Computed values

Zn₅Pr (P6/mmm, hexagonal) was studied in DFT (r2SCAN), where its enthalpy of formation equals -0.35 eV atom⁻¹.
Within r²SCAN+rVV10, AgY₅Te₄ (I4/m, tetragonal) is found to have an enthalpy of formation of -1.30 eV atom⁻¹.
MoTiAs₂ (Pmc2₁, orthorhombic) was studied in DFT (r2SCAN), where its enthalpy of formation equals -0.66 eV atom⁻¹.
Within DFT (r2SCAN), delafossite AgInO2 (R-3m) is found to have an enthalpy of formation of -1.24 eV atom⁻¹.
Within r²SCAN+rVV10, CuSe₃Br (Pmna, orthorhombic) is found to have an enthalpy of formation of -0.18 eV atom⁻¹.
ZrCuRbTe₃ (P2₁/m, monoclinic) was studied in DFT (r2SCAN), where its enthalpy of formation equals -0.96 eV atom⁻¹.
Fe₂K₄O₅ (P2₁/c, monoclinic) was studied in DFT (r2SCAN), where its enthalpy of formation equals -1.64 eV atom⁻¹.
NaIrGe2As (I4mm) was studied in DFT (r2SCAN), where its enthalpy of formation equals -0.26 eV atom⁻¹.
Bi₂AuRh (P3̄m1, trigonal) was studied in DFT (r2SCAN), where its enthalpy of formation equals -0.11 eV atom⁻¹.
When CaAl4O7 (C2/c) is measured, the formation enthalpy is -4004 kJ/mol (298 K). Within DFT (r2SCAN), calcium dialuminate (C2/c, monoclinic) is found to have an enthalpy of formation of -3.32 eV atom⁻¹.
Within r²SCAN+rVV10, potassium stannate (Cmc2₁, orthorhombic) (spin-unpolarized) is found to have an enthalpy of formation of -1.83 eV atom⁻¹.
Within DFT (r2SCAN), BaCd4Ge2 (P42/mnm) is found to have an enthalpy of formation of -0.24 eV atom⁻¹.
Au₅Ca₄Ge₃ (Cm, monoclinic) was studied in r²SCAN+rVV10, where its enthalpy of formation equals -0.78 eV atom⁻¹.
Within DFT (r2SCAN), KTaO₈P₂ (P2₁/c, monoclinic) is found to have an enthalpy of formation of -2.63 eV atom⁻¹.
As measured, Ag2Se (P212121) has a formation enthalpy of -38 kJ/mol (298 K). Within r²SCAN+rVV10, silver selenide (Pnma, orthorhombic) is found to have an enthalpy of formation of -0.11 eV atom⁻¹.
CaOsSi2 (Cmcm) was studied in DFT (r2SCAN), where its enthalpy of formation equals -0.46 eV atom⁻¹.
Ca2Ge2As3P (C2) was studied in r²SCANh, where its enthalpy of formation equals -0.62 eV atom⁻¹.
In experiments on Be2SiO4 (R-3), the formation enthalpy is -2117 kJ/mol (298 K). Within DFT (r2SCAN), beryllium silicate (R3̄, rhombohedral) is found to have an enthalpy of formation of -3.01 eV atom⁻¹.
Within DFT (r2SCAN), V₂TiC₂ (R3̄m, rhombohedral) is found to have an enthalpy of formation of -0.74 eV atom⁻¹.
Within DFT (r2SCAN), Han purple (I4/mmm, tetragonal) is found to have an enthalpy of formation of -2.69 eV atom⁻¹.
LiCdBO3 (P-1) was studied in r²SCANh, where its enthalpy of formation equals -2.16 eV atom⁻¹.
AlInZnSe₄ (I4̄, tetragonal) was studied in DFT (r2SCAN), where its enthalpy of formation equals -0.88 eV atom⁻¹.
Au₂SrGeS₄ (I222, orthorhombic) was studied in r²SCAN+rVV10, where its enthalpy of formation equals -0.80 eV atom⁻¹.
Within DFT (r2SCAN), PbTh₂C (P6₃/mmc, hexagonal) is found to have an enthalpy of formation of -0.50 eV atom⁻¹.